SevenNet-0 (machine-learned potential) predicts that TiTaMn4 (P-3m1) has a formation energy of -0.31 eV per atom.